| Crystal | Space group | Case | experiment | Theory | Result |
|---|---|---|---|---|---|
| CaMnO3 | Pnma | - | - | time-dependent r2SCAN | main EELS peak energy (TDDFT) 35.7 eV |
| O₆SrTa₂ | Pbcn | - | O6SrTa2 (orthorhombic, Pnma): band gap 4.4 eV | HSE06 | calculated Eg (direct) 6.06 eV; calculated Eg^SOC 6.02 eV; density ρ 7.45 g/cm³; energy above the lowest-energy combination of other phases 39 meV/atom |
| SiAs4Se8 | C222 | - | - | r2SCAN+rVV10 | cell volume per atom 44.6 Å³/atom |
| B₃V₂ | Cmcm | - | - | r2SCAN | ρ(300 K) 13.0 μΩ·cm |
| HfMgN₂ | I4₁/amd | - | - | DD-r2SCANH with spin-orbit coupling | calculated E_gap 1.95 eV |
| Cu₃Ir | Pnma | - | - | r2SCAN | spectral width of the hyperbolic region 0.00 eV; C* value in CIELAB colour space 1; CIELAB L* 83; a* 0.00; CIELAB b* -1; plasma energy (minimum over polarisation directions) 2.78 eV |
| Au₄Cs₁₂Rb₃ | Im3̄m | - | - | r2SCAN | optical transmission window width above the lowest-energy plasmon 0.00 eV; spectral width of the hyperbolic region 0.00 eV; C* value in CIELAB colour space 35; CIELAB L* 49; a* 24; CIELAB b* 25 |
| Sr4ZrN4 | P-1 | temperature: 600, bands: hse06, doping: 19 | - | Boltzmann transport at a constant relaxation time (r2SCAN's bands fitted to HSE06's, with spin-orbit coupling) | Seebeck coefficient at 600 K and an electron concentration of 10¹⁹ cm⁻³ in the constant relaxation time approximation -268 uV/K; m*_cond (10¹⁹ electrons/cm³, 600 K) 0.42 m_0; Fermi surface complexity factor at an electron concentration of 10¹⁹ cm⁻³ and 600 K 0.9; maximum n-type power factor at 600 K (τ = 10 fs) 7.0 μW/(cm K²); (S²σ)_max for electron doping along the highest-PF axis (CRTA, τ = 10 fs, T = 600 K) 8.7 μW/(cm K²); n-type PF_best/PF_worst at 600 K and the optimal doping for the best axis 1.7 |
| P₈Te₃ | R3̄m | - | - | r2SCAN+D4 | cell volume per atom 20.8 Å³/atom |
| Chevrel-phase Mo₃Te₄ | - | (112̄3) slab | - | r2SCAN | workfunction 5.15 eV |
| Ba₂P₂Se₆ | P2₁/c | (100) slab | - | r2SCAN | E_surf 0.22 J m⁻² |
| Hg2ZnTe3 | Cc | - | - | HSE06 | formation energy per atom -0.39 eV per atom |